When Sb substituting for Ge (site 1 of 3) in La2Cu3MnGe4 (C222) (1 in 12) is calculated with DFT-PBEsol, the substitutional energy is 0.35 eV.